First-principles data

formula & space group & case & functional & shear modulus (VRH average) [GPa] & Hill-averaged Young's modulus [GPa] & Poisson's ratio (Hill) & polycrystalline longitudinal elastic wave velocity v$_l$ [km/s] & polycrystalline transverse sound velocity [km/s] & Debye temperature from elastic wave velocities [K] \\
\hline
PdCu & Pmmn & in the unit cell of PdAg & MACE-MPA-0 (machine-learned potential) & 21.30 & 55.32 & 0.299 & 2.955 & 1.583 & 206.3 \\